Simulation summary

formula & method & remark & result \\
\hline
Pm-3m YMg(110) grown on P-4m2 Si3Ge(112) [diamond structure (110)] & r2SCAN+rVV10 & this method failed a lab check: work of separation & work of separation 2.99 J/m² \\
Al(111) on Sc-ended ScB2(11−21) (aluminium diboride structure) & r2SCAN+rVV10 & - & work of separation 2.01 J/m²; interfacial work of adhesion (bounded above by 2γ of the metal) 2.01 J/m²; contact angle θ 19 degrees; interface distance d_int 1.89 Å \\